DFT results

formula, space group, method, ΔEf [eV/atom]
Pd72Si23As, P1, r2SCAN meta-GGA, -0.60